Within RPBE//rev-vdW-DF2, Co(acac)2 adsorbed on Si-terminated CoSi2(111) precovered with 4.7 I per nm² (1.49 nm² cell, acac: acetylacetonate) (remark: the same calculation in rev-vdW-DF2 missed its lab check on clean surfaces) is found to have an adsorption energy (negative values indicate binding) of 0.53 eV.